Computed values

Task: estimate the DD-r2SCANH with spin-orbit coupling result for zinc orthotitanate (space group P4122, #91).
Answer: computed VBM–CBM gap 4.81 eV
In experiments on Zn2TiO4 (cubic inverse spinel, Fd-3m), the optical gap is 3.44 eV (direct Tauc plot, phase assigned within multiphase powder, diffuse reflectance Tauc plot).

Q: What does HSE06 give for SnZnK2Se4 (space group I-4, #82)?
A: The computed VBM–CBM gap is 2.31 eV.

Q: What does HSE06 give for Al2Mg3O6 (space group C2/m, #12)?
A: The computed VBM–CBM gap is 6.96 eV.

Q: What does HSE06+D3 give for LiMgAs (space group Pnma)?
A: The computed VBM–CBM gap is 0.77 eV.